Calculations on a vacancy of Ga in wurtzite GaN in P63mc (charge -1, spin 1, about Cs symmetry, nucleus: Ga with 4 N at 1.86 to 1.99 Å, 3.32 Å from the atom with the most spin, mean of 2 alike) with HSE06 (remark: the isotropic part lacks core polarization) yield a ⁶⁹Ga principal hyperfine coupling constant (smallest in magnitude) of -5.11 MHz, a gallium-69 hyperfine parameter along the principal axis of second-strongest coupling of -5.12 MHz and a ⁶⁹Ga principal hyperfine coupling constant (largest in magnitude) of -5.64 MHz.
Calculations on a manganese-on-gallium substitution (Mn_Ga) in monoclinic Ga₂O₃ (charge 0, spin 2, on the Ga site with 6 O at a mean 2.00 Å, about C1 symmetry, nucleus: Ga with 6 O at 1.90 to 2.13 Å, 3.06 Å from the atom with the most spin) with HSE06 (remark: the isotropic part lacks core polarization) yield a ⁶⁹Ga principal hyperfine coupling constant (smallest in magnitude) of 7.62 MHz, a gallium-69 hyperfine parameter along the principal axis of second-strongest coupling of 8.01 MHz and a ⁶⁹Ga principal hyperfine coupling constant (largest in magnitude) of 9.88 MHz.
With HSE06, we obtain for Tc at the Ga position in indium gallium zinc oxide in P2/m, no. 10 (Ga and Zn ordered in rows, charge +3, spin 1/2, about Cs symmetry, nucleus: Ga with 4 O at 1.84 to 1.91 Å, 3.3 Å from the atom with the most spin) (remark: the isotropic part lacks core polarization) a ⁶⁹Ga principal hyperfine coupling constant (smallest in magnitude) of 26.8 MHz, a gallium-69 hyperfine parameter along the principal axis of second-strongest coupling of 27.4 MHz and a ⁶⁹Ga principal hyperfine coupling constant (largest in magnitude) of 34.5 MHz.